harmonic transition-state theory on r²SCAN+rVV10//rev-vdW-DF2 gives Si2H6 decomposition (Si2H6* → 2 SiH3*) on Si-terminated Mo3Si(110) predosed with 3.0 CO per nm² (1.35 nm² cell) (remark: the same calculation in rev-vdW-DF2 missed its lab check on clean surfaces' barriers; an adsorbate has partly split) a log10(k_1/s⁻¹), forward step, T = 200 °C of 10.9, a log10(k_1/s⁻¹), forward step, T = 300 °C of 11.2 and a log10(k_1/s⁻¹), forward step, T = 400 °C of 11.4.
harmonic transition-state theory on r²SCAN+rVV10//rev-vdW-DF2 gives the reaction COOH* → CO* + OH* on Al/Cu-terminated θ-CuAl2(101) (remark: the same calculation in rev-vdW-DF2 missed its lab check on barriers; the saddle is mainly another motion than the bond's breaking) a log10(k_1/s⁻¹), forward step, T = 200 °C of 4.7, a log10(k_1/s⁻¹), forward step, T = 300 °C of 6.2, a log10(k_1/s⁻¹), forward step, T = 400 °C of 7.3 and a common logarithm of the rate constant of the back reaction in s⁻¹ per site, at 300 °C and unit coverages of 1.5.
harmonic transition-state theory on optB88-vdW//rev-vdW-DF2 predicts that the reaction Ru(EtCp)(dmpd)* → Ru(EtCp)* + dmpd* on Ru(10-15) (dmpd: 2,4-dimethylpentadienyl) (remark: the same calculation in rev-vdW-DF2 missed its lab check on barriers) has a log10(k_1/s⁻¹), forward step, T = 200 °C of 11.6, a log10(k_1/s⁻¹), forward step, T = 300 °C of 11.8 and a log10(k_1/s⁻¹), forward step, T = 400 °C of 12.0.
harmonic transition-state theory on r²SCAN+rVV10//rev-vdW-DF2 predicts that the reaction Al(N(CH3)2)(iPr-amd)* → Al(N(CH3)2)* + iPr-amd* on Al/Cu-terminated η2-CuAl(001) (axes b < c < a) (iPr-amd: N,N'-diisopropylacetamidinate) (remark: the same calculation in rev-vdW-DF2 missed its lab check on barriers; the barrier may be too low, as DFT didn't follow the whole path; DFT didn't follow the whole path) has a log10(k_1/s⁻¹), forward step, T = 200 °C of 0.5, a log10(k_1/s⁻¹), forward step, T = 300 °C of 2.6, a log10(k_1/s⁻¹), forward step, T = 400 °C of 4.0 and a common logarithm of the rate constant of the back reaction in s⁻¹ per site, at 300 °C and unit coverages of 1.7.
harmonic transition-state theory on optB88-vdW//rev-vdW-DF2 predicts that the elementary step Ru(PF3)* → Ru* + PF3* on the Al/Ru-terminated RuAl(110) slab (remark: the same calculation in rev-vdW-DF2 missed its lab check on barriers) has a log10(k_1/s⁻¹), forward step, T = 200 °C of 9.1, a log10(k_1/s⁻¹), forward step, T = 300 °C of 9.6, a log10(k_1/s⁻¹), forward step, T = 400 °C of 10.0 and a common logarithm of the rate constant of the back reaction in s⁻¹ per site, at 300 °C and unit coverages of 5.0.
harmonic transition-state theory on r²SCAN+rVV10//rev-vdW-DF2 predicts that SiH3CH3* → CH3* + SiH3* on tetragonal MoSi2(112) (Si-terminated) with 8.1 Cl/nm² preadsorbed (1.24 nm² cell) (remark: the same calculation in rev-vdW-DF2 missed its lab check on clean surfaces' barriers; the surface itself rearranges; the layer has a lower arrangement that the search missed; the layer rearranges into a higher form than its reference, and a lower one may exist; may include a further rebuilding of the surface) has a log10(k_1/s⁻¹), forward step, T = 200 °C of -17.1, a log10(k_1/s⁻¹), forward step, T = 300 °C of -12.2 and a log10(k_1/s⁻¹), forward step, T = 400 °C of -8.8.
harmonic transition-state theory on optB88-vdW//rev-vdW-DF2 predicts that the reaction HCOOH* → HCOO* + H* on Rh(211) precovered with 1.7 (Cp) per nm² (1.78 nm² cell) (remark: the same calculation in rev-vdW-DF2 missed its lab check on clean surfaces' barriers; the search may have missed a lower arrangement of the layer) has a log10(k_1/s⁻¹), forward step, T = 200 °C of 11.7, a log10(k_1/s⁻¹), forward step, T = 300 °C of 12.0, a log10(k_1/s⁻¹), forward step, T = 400 °C of 12.1 and a common logarithm of the rate constant of the back reaction in s⁻¹ per site, at 300 °C and unit coverages of 3.1.
harmonic transition-state theory on rev-vdW-DF2 predicts that the reaction Zr(CH3O)(MeCp)2* → Zr(MeCp)2* + CH3O* on Al-terminated D023-ZrAl3(110) (remark: this method missed its lab check on barriers; the barrier may be far too high, as the path may not begin at the reactant's lowest pose) has a log10(k_1/s⁻¹), forward step, T = 200 °C of 1.1, a log10(k_1/s⁻¹), forward step, T = 300 °C of 3.3, a log10(k_1/s⁻¹), forward step, T = 400 °C of 4.9 and a common logarithm of the rate constant of the back reaction in s⁻¹ per site, at 300 °C and unit coverages of 3.0.
harmonic transition-state theory on RPBE//rev-vdW-DF2 gives CoCl2_ads + H_ads → CoCl_ads + HCl_ads on mixed Co/Si-terminated CoSi(100) pre-covered with 15.4 H per nm² (1.17 nm² cell) (remark: no saddle, and the path may rise further) a log₁₀(k_1/s⁻¹), forward step, per site with θ = 1 for each adsorbed reactant, T = 200 °C of 2.4, a log₁₀(k_1/s⁻¹), forward step, per site with θ = 1 for each adsorbed reactant, T = 300 °C of 4.4 and a log₁₀(k_1/s⁻¹), forward step, per site with θ = 1 for each adsorbed reactant, T = 400 °C of 5.8.
harmonic transition-state theory on optB88-vdW//rev-vdW-DF2 predicts that the reaction Ni(cyclo[CCHCHCHCH])(Cp)* → Ni(Cp)* + cyclo[CCHCHCHCH]* on Ni/Si-terminated NiSi(010) (axes b < a < c) (remark: the same calculation in rev-vdW-DF2 missed its lab check on barriers; an adsorbate's ring lies on the surface, and has nearly left its metal; the surface itself rearranges; the barrier may be far too high, as the path may not begin at the reactant's lowest pose) has a log10(k_1/s⁻¹), forward step, T = 200 °C of 8.5, a log10(k_1/s⁻¹), forward step, T = 300 °C of 9.4 and a log10(k_1/s⁻¹), forward step, T = 400 °C of 10.0.
harmonic transition-state theory on RPBE//rev-vdW-DF2 predicts that MoF5* → MoF4* + F* on Mo(110) precovered with 14.3 Al/nm² (1.12 nm² cell) (remark: an adsorbed state may be short-lived; it may split as it lands; may be too fast, as any rise to the separated fragments isn't counted) has a log10(k_1/s⁻¹), forward step, T = 200 °C of 13.0, a log10(k_1/s⁻¹), forward step, T = 300 °C of 12.9 and a log10(k_1/s⁻¹), forward step, T = 400 °C of 12.9.
harmonic transition-state theory on RPBE//rev-vdW-DF2 gives H2O* → OH* + H* on Ir(111) precovered with 7.8 Cl/nm² (1.03 nm² cell) (remark: the layer rearranges into a higher form than its reference, and a lower one may exist; the search may have missed a lower arrangement of the layer) a log10(k_1/s⁻¹), forward step, T = 200 °C of -2.6, a log10(k_1/s⁻¹), forward step, T = 300 °C of 0.1, a log10(k_1/s⁻¹), forward step, T = 400 °C of 2.1, a common logarithm of the rate constant of the back reaction in s⁻¹ per site, at 300 °C and unit coverages of 9.5 and a log10 of the reactive sticking probability at 300 °C, assuming no blocking by the layer of -15.4.
harmonic transition-state theory on r²SCAN+rVV10//rev-vdW-DF2 predicts that the reaction Ir(acac)(CO)* → Ir(CO)* + acac* on Si-terminated IrSi(011) (axes b < a < c) (acac: acetylacetonate) (remark: the same calculation in rev-vdW-DF2 missed its lab check on barriers; DFT didn't follow the whole path) has a log10(k_1/s⁻¹), forward step, T = 200 °C of 8.8, a log10(k_1/s⁻¹), forward step, T = 300 °C of 9.7, a log10(k_1/s⁻¹), forward step, T = 400 °C of 10.4 and a common logarithm of the rate constant of the back reaction in s⁻¹ per site, at 300 °C and unit coverages of 12.4.
harmonic transition-state theory on r²SCAN+rVV10//rev-vdW-DF2 gives the reaction Mo(N(CH3)2)4(NH)* + H* → Mo(N(CH3)2)3(NH)* + HN(CH3)2* on Mo/N-terminated β-Mo2N(001) (remark: the same calculation in rev-vdW-DF2 missed its lab check on barriers) a log₁₀(k_1/s⁻¹), forward step, per site with θ = 1 for each adsorbed reactant, T = 200 °C of -1.2, a log₁₀(k_1/s⁻¹), forward step, per site with θ = 1 for each adsorbed reactant, T = 300 °C of 1.4, a log₁₀(k_1/s⁻¹), forward step, per site with θ = 1 for each adsorbed reactant, T = 400 °C of 3.2 and a common logarithm of the rate constant of the back reaction in s⁻¹ per site, at 300 °C and unit coverages of -6.0.
harmonic transition-state theory on rev-vdW-DF2 gives the reaction CoO(EtCp)* → Co(EtCp)* + O* on Co(0001) (remark: this method missed its lab check on barriers) a log10(k_1/s⁻¹), forward step, T = 200 °C of 8.1, a log10(k_1/s⁻¹), forward step, T = 300 °C of 9.0, a log10(k_1/s⁻¹), forward step, T = 400 °C of 9.6 and a common logarithm of the rate constant of the back reaction in s⁻¹ per site, at 300 °C and unit coverages of 9.0.
harmonic transition-state theory on optB88-vdW//rev-vdW-DF2 predicts that the reaction Al(N(CH3)2)3* → Al(N(CH3)2)2* + N(CH3)2* on Al/Sc-terminated Al3Sc(111) precovered with 2.0 (MeCp) per nm² (2.03 nm² cell) (remark: the same calculation in rev-vdW-DF2 missed its lab check on clean surfaces' barriers; the surface itself rearranges; may be too fast, as any rise to the separated fragments isn't counted) has a log10(k_1/s⁻¹), forward step, T = 200 °C of 7.3, a log10(k_1/s⁻¹), forward step, T = 300 °C of 8.2, a log10(k_1/s⁻¹), forward step, T = 400 °C of 8.9 and a log10 of the reactive sticking probability at 300 °C, assuming no blocking by the layer of 0.0.
harmonic transition-state theory on r²SCAN+rVV10//rev-vdW-DF2 gives the surface step Ni(CH2CHCH2)2(ads) → Ni(CH2CHCH2)(ads) + CH2CHCH2(ads) on Al/Ni-terminated NiAl(110) with a preadsorbed H coverage of 10.7 nm⁻² (0.94 nm² cell) (remark: the same calculation in rev-vdW-DF2 missed its lab check on clean surfaces' barriers; the layer rearranges into a higher form than its reference, and a lower one may exist; may be too fast, as any rise to the separated fragments isn't counted) a log10(k_1/s⁻¹), forward step, T = 200 °C of 11.9, a log10(k_1/s⁻¹), forward step, T = 300 °C of 12.1, a log10(k_1/s⁻¹), forward step, T = 400 °C of 12.2 and a log10 of the reactive sticking probability at 300 °C, assuming no blocking by the layer of -0.1.
harmonic transition-state theory on rev-vdW-DF2 predicts that the elementary step CH2CC* → CHCC* + H* at the Si/Ti-terminated (0001) surface of Ti5Si3 (remark: this method missed its lab check on barriers; the program warned about an electronic state) has a log10(k_1/s⁻¹), forward step, T = 200 °C of 4.5, a log10(k_1/s⁻¹), forward step, T = 300 °C of 5.9, a log10(k_1/s⁻¹), forward step, T = 400 °C of 7.0 and a common logarithm of the rate constant of the back reaction in s⁻¹ per site, at 300 °C and unit coverages of -4.7.
harmonic transition-state theory on rev-vdW-DF2 predicts that the surface reaction WO2Cl2* → WO2Cl* + Cl* on silicon-terminated tetragonal WSi2(112) precovered with 4.0 N(CH3)2/nm² (1.24 nm² cell) (remark: this method missed its lab check on clean surfaces' barriers; the surface itself rearranges; the layer rearranges into a higher form than its reference, and a lower one may exist; the saddle has no imaginary mode on a rigid slab; may be too fast, as any rise to the separated fragments isn't counted) has a log10(k_1/s⁻¹), forward step, T = 200 °C of 4.1, a log10(k_1/s⁻¹), forward step, T = 300 °C of 5.5 and a log10(k_1/s⁻¹), forward step, T = 400 °C of 6.6.
harmonic transition-state theory on r²SCAN+rVV10//rev-vdW-DF2 gives the reaction Rh(Cp)* → Rh(cyclo[CCHCHCHCH])* + H* on Al/Rh-terminated RhAl(110) precovered with 4.9 AlCl per nm² (1.01 nm² cell) (remark: the same calculation in rev-vdW-DF2 missed its lab check on clean surfaces' barriers; an adsorbed state may be short-lived) a log10(k_1/s⁻¹), forward step, T = 200 °C of -3.1, a log10(k_1/s⁻¹), forward step, T = 300 °C of -0.3, a log10(k_1/s⁻¹), forward step, T = 400 °C of 1.7 and a common logarithm of the rate constant of the back reaction in s⁻¹ per site, at 300 °C and unit coverages of 5.2.